DFT results

We ran LAK on r2SCAN geometries on an O atom (bonded to 2 Ga and 1 Zn; to 2 Ga and 2 Zn without the defect; 3.03 Å from the defect) at an O vacancy (charge 0; the missing O was bonded to 1 In, 2 Ga and 1 Zn; nearest metals In at 1.4 Å, Ga at 1.8 Å, Zn at 2.5 Å, Ga at 2.5 Å and Ga at 3.5 Å) in amorphous InGaZnO_x (In/Ga/Zn molar ratio 1/2/1) (remark: such values missed their lab check; a learned potential made the glass) and found that its quadrupole coupling C_Q of ¹⁷O is 2.93 MHz. When an O atom (bonded to 3 Ga at 1.81 to 1.97 Å) in gallium zinc oxide (amorphous, 2 Ga per 1 Zn) (quenched structure 2, no defects) is calculated with HSE06 on r2SCAN geometries (remark: such values missed their lab check; a learned potential made the glass), the quadrupole coupling C_Q of ¹⁷O is 4.81 MHz. We ran r2SCAN on an O atom (bonded to 1 In, 1 Ga and 2 Zn at 1.86 to 2.24 Å) in amorphous InGaZnO_x (In/Ga/Zn molar ratio 1/1/2) (quenched structure 6, no defects) (remark: such values missed their lab check; a learned potential made the glass; the sign means little, as η is near 1) and found that its quadrupole coupling C_Q of ¹⁷O is 2.43 MHz and its field-gradient asymmetry η is 0.96. We ran LAK on r2SCAN geometries on an O atom (bonded to 1 Ga and 2 Zn; 1.88 Å from the defect) at an O vacancy holding two H (charge +2; as one H on metal and a hydroxyl; the missing O was bonded to 4 In; nearest metals In at 2.3 Å, In at 2.3 Å, In at 2.3 Å, In at 2.6 Å and Ga at 3.6 Å) in amorphous InGaZnO4 of low density (5.53 g/cm³) (remark: such values missed their lab check; a learned potential made the glass; the sign means little, as η is near 1) and found that its quadrupole coupling C_Q of ¹⁷O is -2.80 MHz. When an O atom (bonded to 1 In and 2 Ga; 3.68 Å from the defect) at an O vacancy (charge +2; the missing O was bonded to 3 In; nearest metals In at 2.3 Å, In at 2.4 Å, In at 2.7 Å, Ga at 3.0 Å and Zn at 3.1 Å) in amorphous InGaZnO_x (In/Ga/Zn molar ratio 4/2/3) is calculated with r2SCAN (remark: such values missed their lab check; a learned potential made the glass; includes a lasting rearrangement of the glass), the quadrupole coupling C_Q of ¹⁷O is 3.71 MHz and the field-gradient asymmetry η is 0.46. We ran HSE06 on r2SCAN geometries on an O atom (bonded to 2 In and 2 Zn; 3.98 Å from the defect) at an O vacancy holding two H (charge +2; as one H on metal and a hydroxyl; the missing O was bonded to 4 In; nearest metals In at 2.1 Å, In at 2.2 Å, In at 2.7 Å, In at 3.1 Å and In at 3.5 Å) in indium zinc oxide (amorphous, 2 In per 1 Zn) (remark: such values missed their lab check; a learned potential made the glass) and found that its quadrupole coupling C_Q of ¹⁷O is -3.43 MHz. When an O atom (bonded to 3 In; to 4 In without the defect; 1.87 Å from the defect) at an O vacancy (charge +2; the missing O was bonded to 2 In and 1 Ga; nearest metals In at 2.1 Å, In at 2.2 Å, Ga at 2.2 Å, In at 3.2 Å and In at 3.9 Å) in amorphous InGaZnO_x (In/Ga/Zn molar ratio 4/1/1) is calculated with LAK on r2SCAN geometries (remark: such values missed their lab check; a learned potential made the glass), the quadrupole coupling C_Q of ¹⁷O is 5.90 MHz. We ran HSE06 on r2SCAN geometries on an O atom (bonded to 4 In; 2.50 Å from the defect) at an O vacancy (charge +2; the missing O was bonded to 4 In; nearest metals In at 2.1 Å, In at 2.3 Å, In at 2.7 Å, In at 2.9 Å and In at 3.2 Å) in amorphous In-Ga-Zn oxide (In:Ga:Zn = 10:1:1) (remark: such values missed their lab check; a learned potential made the glass) and found that its quadrupole coupling C_Q of ¹⁷O is -1.61 MHz. When an O atom (bonded to 3 In; 3.10 Å from the defect) at interstitial H (charge -1; as a hydroxyl; nearest metals In at 2.6 Å, In at 2.7 Å, In at 2.8 Å, In at 2.9 Å and In at 2.9 Å) in indium zinc oxide (amorphous, 5 In per 1 Zn) is calculated with LAK on r2SCAN geometries (remark: such values missed their lab check; a learned potential made the glass; it may ionize in a larger cell; metals trap two of the electrons, and in HSE06 such forms are almost never as stable as charge +1; includes a lasting rearrangement of the glass), the quadrupole coupling C_Q of ¹⁷O is 3.86 MHz. We ran HSE06 on r2SCAN geometries on an O atom (bonded to 1 Ga and 2 Zn; 2.84 Å from the defect) at an O vacancy holding one H (charge -1; as H on metal; the missing O was bonded to 3 Ga; nearest metals Ga at 1.8 Å, Ga at 1.9 Å, Ga at 2.3 Å, Zn at 3.1 Å and Zn at 3.2 Å) in gallium zinc oxide (amorphous, 1 Ga per 1 Zn) (remark: such values missed their lab check; a learned potential made the glass; metals trap two of the electrons, and in HSE06 such forms are almost never as stable as charge +1) and found that its quadrupole coupling C_Q of ¹⁷O is 4.44 MHz. We ran r2SCAN on an O atom (bonded to 1 In, 1 Ga and 2 Zn; 3.16 Å from the defect) at an O vacancy holding two H (charge +2; as one H on metal and a hydroxyl; the missing O was bonded to 1 In and 3 Zn; nearest metals Zn at 1.7 Å, Zn at 2.2 Å, Zn at 2.2 Å, In at 2.5 Å and Zn at 3.0 Å) in amorphous InGaZnO_x (In/Ga/Zn molar ratio 2/1/3) (remark: such values missed their lab check; a learned potential made the glass) and found that its quadrupole coupling C_Q of ¹⁷O is 2.09 MHz and its field-gradient asymmetry η is 0.36. When an O atom (bonded to 1 In and 3 Zn; 3.64 Å from the defect) at interstitial H (charge -1; as a hydroxyl; nearest metals Zn at 2.3 Å, Zn at 2.4 Å, Zn at 2.5 Å, In at 2.8 Å and Zn at 3.0 Å) in amorphous In-Zn oxide (In:Zn = 1:2) is calculated with HSE06 on r2SCAN geometries (remark: such values missed their lab check; a learned potential made the glass; metals trap two of the electrons, and in HSE06 such forms are almost never as stable as charge +1), the quadrupole coupling C_Q of ¹⁷O is -2.33 MHz. When an O atom (bonded to 3 In and 1 Zn at 1.95 to 2.21 Å) in amorphous InGaZnO_x (In/Ga/Zn molar ratio 5/1/3) (quenched structure 1, no defects) is calculated with r2SCAN with semicore states (remark: such values missed their lab check; a learned potential made the glass; the sign means little, as η is near 1), the quadrupole coupling C_Q of ¹⁷O is 1.82 MHz. When an O atom (bonded to 3 Ga at 1.88 to 1.90 Å) (the 3rd highest in coupling of 3 such) in amorphous Ga2O3 (defect-free, quenched sample 1) is calculated with r2SCAN (remark: such values missed their lab check; a learned potential made the glass; the sign means little, as η is near 1), the quadrupole coupling C_Q of ¹⁷O is -3.28 MHz and the field-gradient asymmetry η is 0.90. We ran r2SCAN on an O atom (bonded to 3 In at 2.05 to 2.14 Å) in amorphous In$_2$O$_3$ (a-In$_2$O$_3$) (quenched structure 3, no defects) (remark: such values missed their lab check; a learned potential made the glass) and found that its quadrupole coupling C_Q of ¹⁷O is 3.36 MHz and its field-gradient asymmetry η is 0.08. When an O atom (bonded to 1 In and 2 Ga; 2.80 Å from the defect) at an O vacancy (charge +2; the missing O was bonded to 1 In, 1 Ga and 1 Zn; nearest metals Zn at 2.4 Å, In at 2.9 Å, Ga at 3.2 Å, Ga at 3.3 Å and Ga at 3.4 Å) in amorphous In-Ga-Zn oxide (In:Ga:Zn = 1:3:2) is calculated with LAK on r2SCAN geometries (remark: such values missed their lab check; a learned potential made the glass), the quadrupole coupling C_Q of ¹⁷O is 5.18 MHz. When an O atom (bonded to 2 In and 2 Zn at 1.97 to 2.25 Å) in indium zinc oxide (amorphous, 1 In per 3 Zn) (quenched structure 2, no defects) is calculated with r2SCAN with semicore states (remark: such values missed their lab check; a learned potential made the glass), the quadrupole coupling C_Q of ¹⁷O is 1.99 MHz. We ran r2SCAN on an O atom (bonded to 1 In, 1 Ga and 2 Zn; 2.89 Å from the defect) at interstitial H (charge -1; as H on metal; nearest metals Zn at 1.6 Å, Ga at 1.9 Å, Zn at 2.3 Å, Ga at 2.8 Å and Ga at 3.0 Å) in amorphous InGaZnO_x (In/Ga/Zn molar ratio 2/3/1) (remark: such values missed their lab check; a learned potential made the glass; usually not the lowest form at this charge) and found that its quadrupole coupling C_Q of ¹⁷O is 3.05 MHz and its field-gradient asymmetry η is 0.85. We ran LAK on r2SCAN geometries on an O atom (bonded to 4 In; 3.67 Å from the defect) at an O vacancy (charge 0; the missing O was bonded to 4 In; nearest metals In at 1.7 Å, In at 2.1 Å, In at 2.5 Å, In at 2.6 Å and Ga at 3.8 Å) in indium gallium oxide (amorphous, 1 In per 1 Ga) (remark: such values missed their lab check; a learned potential made the glass; includes a lasting rearrangement of the glass) and found that its quadrupole coupling C_Q of ¹⁷O is 1.84 MHz. When an O atom (bonded to 2 In and 1 Ga; 3.11 Å from the defect) at an O vacancy (charge +2; the missing O was bonded to 2 In and 1 Ga; nearest metals In at 2.4 Å, In at 2.5 Å, Ga at 3.0 Å, In at 3.2 Å and Ga at 3.4 Å) in indium gallium oxide (amorphous, 3 In per 1 Ga) is calculated with LAK on r2SCAN geometries (remark: such values missed their lab check; a learned potential made the glass), the quadrupole coupling C_Q of ¹⁷O is 3.71 MHz. When an O atom (bonded to 1 In and 3 Zn; 3.84 Å from the defect) at interstitial H (charge -1; as H on metal; nearest metals Zn at 1.7 Å, In at 1.8 Å, Zn at 2.6 Å, Ga at 3.2 Å and Zn at 3.2 Å) in amorphous InGaZnO_x (In/Ga/Zn molar ratio 1/1/4) is calculated with HSE06 on r2SCAN geometries (remark: such values missed their lab check; a learned potential made the glass; usually not the lowest form at this charge), the quadrupole coupling C_Q of ¹⁷O is 2.44 MHz. We ran r2SCAN on an O atom (bonded to 2 Ga and 1 Zn; 2.73 Å from the defect) at interstitial H (charge +1; as a hydroxyl; nearest metals In at 2.6 Å, Ga at 2.6 Å, In at 2.7 Å, Ga at 2.7 Å and Ga at 3.0 Å) in amorphous InGaZnO_x (In/Ga/Zn molar ratio 2/2/1) (remark: such values missed their lab check; a learned potential made the glass) and found that its quadrupole coupling C_Q of ¹⁷O is 5.14 MHz and its field-gradient asymmetry η is 0.64. We ran r2SCAN on an O atom (bonded to 3 In and 1 Zn; 3.50 Å from the defect) at an O vacancy holding one H (charge +1; as H on metal; the missing O was bonded to 1 In and 3 Zn; nearest metals Zn at 1.9 Å, Zn at 2.0 Å, Zn at 2.1 Å, Zn at 2.7 Å and In at 3.0 Å) in amorphous In-Zn oxide (In:Zn = 1:1) (remark: such values missed their lab check; a learned potential made the glass; includes a lasting rearrangement of the glass; the sign means little, as η is near 1) and found that its quadrupole coupling C_Q of ¹⁷O is -2.72 MHz and its field-gradient asymmetry η is 0.98. We ran r2SCAN on an O atom (bonded to 2 In and 1 Ga; to 2 In, 1 Ga and 1 Zn without the defect; 2.94 Å from the defect) at an O vacancy (charge 0; the missing O was bonded to 3 In; nearest metals In at 1.7 Å, In at 1.8 Å, In at 2.2 Å, In at 3.2 Å and Ga at 3.6 Å) in amorphous InGaZnO_x (In/Ga/Zn molar ratio 3/1/1) (remark: such values missed their lab check; a learned potential made the glass; the sign means little, as η is near 1) and found that its quadrupole coupling C_Q of ¹⁷O is 3.63 MHz and its field-gradient asymmetry η is 0.93.